Y2MgCo2 (C2/c) / r²SCAN / Fermi-level DOS projected onto Y 4d orbitals (per eV per Y atom) 0.33 / Fermi-level DOS projected onto Co 3d orbitals (per eV per Co atom) 0.38
rhombohedral TbAl3 (R-3m, rhombohedral) / r²SCAN / ε_2 at 3 eV excluding the intraband (Drude) term 20 / ε_2 at 5 eV excluding the intraband (Drude) term 7.5
tetragonal BaSr2CaAu (P4/mmm, tetragonal) / r²SCAN / bulk resistivity times mean free path along the axis where the product is largest 31.9 ×10⁻¹⁶ Ω m²
PbCd2MnO6 (P21/c) / r2SCAN+U / electron occupation of the 6s subshell per lead atom 0.9 / normalized first moment of the occupied Pb 6s projected density of states about the VBM -7.33 eV / electron occupation of the 6p subshell per lead atom 0.9 / normalized first moment of the occupied Pb 6p projected density of states about the VBM -3.86 eV / electron occupation of the 4d subshell per cadmium atom 9.9 / normalized first moment of the occupied Cd 4d projected density of states about the VBM -6.33 eV
monoclinic Pd8AuIn2 (C2/m, monoclinic) / r²SCAN / reflectance at a wavelength of 450 nm 54 % / reflectance at a wavelength of 550 nm 59 % / reflectance at a wavelength of 633 nm 62 % / reflectance at a wavelength of 650 nm 63 %
Tl2BiCuCl6 (I4mm) / r2SCAN+rVV10 / electron effective mass in the ab plane 0.39 m_0 / m_e* along c 0.40 m_0
tetragonal Fe6GaSi (P4/mmm, tetragonal) / r²SCAN / bulk modulus B 173 GPa
monoclinic Sr3B2Se6 (C2/c, monoclinic) / HSE06 / theoretical minimum direct band gap 2.73 eV / theoretical band gap in the presence of spin-orbit coupling 2.70 eV
tetragonal PuMg2H7 (P4_12_12, tetragonal) / r²SCAN / ab-plane hole mass 23 m_0 / hole effective mass along the c axis 19 m_0
NiCo2PdTe6 (R3) / r²SCAN / average Bader volume per Ni atom 12.8 Å3 / average Bader volume per Co atom 12.6 Å3 / average Bader volume per Pd atom 18.2 Å3 / average Bader volume per Te atom 27.5 Å3
monoclinic PaS2Br2 (C2/m, monoclinic) / r2SCAN+rVV10 / ΔE_f -1.4 eV per atom
cubic Zr3Al2O (P4_132, cubic) / r²SCAN / absorption cross section per unit volume of a small sphere in water from 400 to 700 nm 13 μm²/μm³ / absorption cross section per unit volume of a small sphere in water from 700 to 1350 nm 4.9 μm²/μm³
orthorhombic V6Mo5Si (Immm, orthorhombic) / r²SCAN / hyperbolic spectral bandwidth Δ(ħω) 0.00 eV / avg. Im ε_inter for λ from 800 to 2500 nm 66
tetragonal Ba2Pd3AgSb4 (P-4m2, tetragonal) / r2SCAN+rVV10 (remark: metallic, and in good metals electrons carry most of the heat) / bulk-to-shear modulus ratio 2.72 / longitudinal wave velocity 3.80 km s⁻¹ / transverse acoustic velocity 1.89 km s⁻¹ / mean acoustic wave velocity 2.12 km s⁻¹ / Debye temperature 216 K / minimal lattice thermal conductivity (k_min) 0.50 W m⁻¹ K⁻¹
Sc3TiIr4 (P4/mmm) / r²SCAN / average Bader volume per Sc atom 9.6 Å3 / average Bader volume per Ti atom 8.7 Å3 / average Bader volume per Ir atom 23.1 Å3
orthorhombic FrRbSb3 (Fmmm, orthorhombic) / r2SCAN+rVV10 / avg. Bader charge (Fr) 0.73 e / avg. Bader charge (Rb) 0.76 e / avg. Bader charge (Sb) -0.50 e